Computed values

At the RPBE//rev-vdW-DF2 level, the H-transfer step from adsorbed CHCHCCHCH to the Ir(100) surface, CHCHCCHCH* → CHCHCCHC* + H* shows an activation energy (Ea) relative to the adsorbed reactant state of 1.24 eV.
According to DFT-r2SCAN, an In atom (bonded to 5 O; to 6 O without the defect; 3.43 Å from the defect) at an O vacancy (charge 0; the missing O was bonded to 3 In; nearest metals In at 1.9 Å, In at 2.0 Å, In at 2.5 Å, Zn at 3.0 Å and Zn at 3.1 Å) in amorphous In-Zn oxide (In:Zn = 2:1) (remark: not checked against measurements; a learned potential made the glass; with the core hole its sign may differ) has an initial-state contribution to the In 1s binding energy shift from the average over In atoms in the defect-free film of 0.43 eV and an In 1s binding energy shift in the initial-state approximation, relative to the same atom without the defect of 0.23 eV.
According to HSE06 (partly with r²SCAN force constants) + T-matrix, Cd_Al in 2H-aluminum nitride (charge -1) (remark: not checked against measurements; the defect's scattering is probably a little low; a charged defect's resonance can depend on the cell's size; from a small supercell, whose images affect the defect strongly) has a lowest phonon resonance frequency (sharp or broad resonance) in the scattering phase shifts of 3.5 THz.
According to r²SCAN ΔSCF on r²SCAN+rVV10 geometries, a C atom (in C2H6Pt; bonded to 3 H and Pt, and to Ni of the surface) of reacted Pt(MeCp)Me3 (split into C2H6Pt (on Ni and Si), C6H7 (on Ni and Si) and CH3 (on Si)) on clean NiSi(010) (Pnma setting, b the shortest axis) (coverage 0.89 per nm²) (remark: not checked against measurements; the thin slab distorts; the surface is metastable, as it has a lower form; other products may be lower) has a C 1s binding energy plus the adsorbate-free surface's work function, minus the 1s binding energy of C bonded to 3 H and Pt in gas-phase Pt(MeCp)Me3 of -1.19 eV, an initial-state part of the C 1s shift (relative to C bonded to 3 H and Pt in gaseous Pt(MeCp)Me3, after adding the adsorbate-free surface's work function) of 1.12 eV and a final-state (screening) part of the C 1s shift (relative to C bonded to 3 H and Pt in gaseous Pt(MeCp)Me3, after adding the adsorbate-free surface's work function) of -2.31 eV.